{"formula": "H2 adsorbed on Mo(110) already carrying 2.3 C6H6 adsorbates per square nanometre", "case": "1.75 nm² surface supercell", "xc": "rev-vdW-DF2", "net atoms-in-molecules (AIM) charge of the adsorbate [e]": -0.22, "work-function difference between the surface with and without the adsorbate [eV]": -0.01, "top harmonic vibrational frequency of the adsorbed species [cm⁻¹]": 2256}
{"formula": "Ti(NH2) on the mixed nitrogen/titanium-terminated TiN (100) surface", "xc": "RPBE//rev-vdW-DF2", "remark": "the same calculation in rev-vdW-DF2 missed its lab check", "E_f [reference phases: Ti(s), NH3(g), H2(g)] [eV]": 1.03}
{"formula": "aqueous cleavage of the Ga-O bond of [Ga(OH)3-OSi(OH)3]⁻ (a cluster model of a silicate of Ga) by H2O2 (keeping its O-O bond)", "case": "extra explicit waters: 3, etchant: 1 M, path: new group binds to the metal first", "xc": "PBE0-D3(BJ)/SMD//B3LYP-D4", "remark": "this method missed its lab check; includes the metal's uptake of water; the metal may hold too few waters; forms with a further bridge, which can be much lower, were left out", "ΔG(separated reactants → reactant complex) at 25 °C [kJ/mol]": -6.3, "Gibbs free energy of the first transition state (Ga-O bond formation and H transfer) relative to the separated reactants at 25 °C [kJ/mol]": 50.3, "relative Gibbs energy of intermediate 1 (bond intact, new group other than H2O on the metal center, 25 °C, separated reactants = 0) [kJ/mol]": 0.8, "ΔG(TS2, 2 H transfers) vs. separated reactants at 25 °C [kJ/mol]": 57.6, "G(INT2) − G(separated reactants) at 25 °C (bond intact, new non-aqua ligand on the metal) [kJ/mol]": 36.1, "Gibbs free energy of TS3 (Ga-O bond cleavage) relative to the separated reactants at 25 °C [kJ/mol]": 40.6}
{"formula": "metal-insulator-metal stack of monoclinic (010) HfO2 with (001) TiN electrodes", "case": "Ti atom (bonded to 1 H at 1.71 Å and 6 N at 2.11 to 2.17 Å; bonded to the added H; 2.1 Å into the electrode from the electrode's outer plane) at interstitial H (3.1 Å into the electrode from the electrode's outer plane) in a stack", "xc": "PBEsol ΔSCF on r²SCAN geometries", "remark": "atoms' shifts narrowly missed their lab check; one small model of the interface; the stack has a lower, rebuilt form", "Ti 2p3/2 core-level binding energy referenced to E_F and calibrated against one experimental peak [eV]": 455.31, "Ti 2p binding energy shift with respect to the average peak position within the electrode without the defect [eV]": -0.22, "ΔE_init(Ti 2p) relative to the mean binding energy inside the electrode of the defect-free cell [eV]": -0.26, "Ti 2p BE shift due to core-hole screening, relative to the mean line inside the electrode with the defect absent [eV]": 0.04}